Q: What does GGA-PBEsol give for Sn4SiCGe4 (space group #44)?
A: The crystallographic density Dx is 5.614 g/cm³, the nearest-neighbor distance averaged over all atoms is 2.403 Å, the lattice parameter a is 3.999 Å, the b is 20.77 Å, the c lattice constant is 5.739 Å and the average distance between each Si atom and its closest neighbour is 2.179 Å.

Task: estimate the PET-OMat-S (machine-learned potential) result for a neutral Al-on-P antisite (site 2 of 6) in InGa4AlP6 (space group P3m1) (36-atom cell, from the pure elements).
Answer: formation energy E_f 2.42 eV